DFT results

Calculations on Ru6Ti5As (Immm, No. 71) with r²SCAN+D3(BJ) yield a volume of 14.0 Å^3/atom. With mBEEF, we obtain for ZrY2As3(001) (I4/mmm, No. 139) (d_slab = 16.8 Å) a DOS near EF (about ±0.2 eV) of 0.320 states/eV per atom. Calculations on AuPdTi2Zr2 (I-4m2, No. 119) with DFT-r2SCAN yield a DOS near EF (about ±0.4 eV) of 0.688 states/eV per atom, a VRH shear modulus G of 38.92 GPa, a Young's modulus E in the Hill approximation of 106.5 GPa, an excess enthalpy over a mechanical mixture of P4/mmm Zr4PdAu and P4/mmm Ti4PdAu of 39.49 meV/atom, a ν_VRH of 0.368 and a longitudinal wave speed cL in a polycrystal of 4.642 km s⁻¹. Calculations on Ni4LaMg (F-43m, No. 216) with DFT-r2SCAN yield a DOS near EF (about ±0.4 eV) of 0.818 states/eV per atom. With DFT-HSE06, we obtain for Rh6Zr5Sc(010) (Cmmm, No. 65) (d_slab = 20.7 Å) a DOS near EF (about ±0.2 eV) of 0.625 states/eV per atom. With DFT-PBEsol, we obtain for Cu8Au7V (Fmmm, No. 69) (closely spaced impurity pair) a DOS near EF (about ±0.4 eV) of 0.416 states/eV per atom. With AM05, we obtain for a neutral Si vacancy (site 1 of 2) in ScSi2TaO8 (I-4) (48-atom cell) a total spin moment per cell of 4.002 μ_B and a max. atomic spin moment ms of 0.612 μ_B. Calculations on Fe at the Ga position (site 1 of 2) in ordered In0.25Ga0.5Al0.25As (Pmm2, No. 25) (substitution level 1/8) with DFT (LDA) (remark: doubtful: the moment doesn't fit the electron count, so bands are partly filled on this k-mesh) yield a total spin moment per cell of 4.159 μ_B and a max. atomic spin moment ms of 2.962 μ_B. Calculations on Sb substituting for Te (6-fold site) in Bi2Te3-type In2Te3 (R-3m) (1 in 21) with HSE06+D3(BJ) yield a DOS near EF (about ±0.4 eV) of 0.231 states/eV per atom. Calculations on Al4AuPt3Y2 (P-4m2, No. 115) with DFT-r2SCAN yield a DOS near EF (about ±0.4 eV) of 0.539 states/eV per atom. With DFT-PBEsol, we obtain for α-Ta(311) (d_slab = 6.4 Å) a DOS near EF (about ±0.2 eV) of 1.282 states/eV per atom. Calculations on NbZr3C2N2(11-20) (P-6m2, No. 187) (d_slab = 6.3 Å) with HISS (remark: doubtful: it includes the strain energy of another functional's geometry) yield a surface energy of 3.10 J m⁻². With DFT-HSE06, we obtain for V3Co7 (C2/m) a DOS near EF (about ±0.4 eV) of 0.412 states/eV per atom. With DFT-PBEsol, we obtain for VCsSe2(001) (C2/c, No. 15) (d_slab = 5.3 Å) an E_vac − E_VBM of 4.28 eV. Calculations on CdRb2F4(001) (I4/mmm, No. 139) (d_slab = 6.9 Å) with sX-LDA yield a calculated energy band gap of 6.04 eV. Calculations on a neutral Te monovacancy (site 4 of 5) in InSb3SeTe5 (R3m, No. 160) (40-atom supercell, referenced to the pure elements) with PET-OMAD-S (machine-learned potential) (remark: doubtful: it includes the strain energy of another functional's geometry) yield a formation energy E_f of 1.21 eV.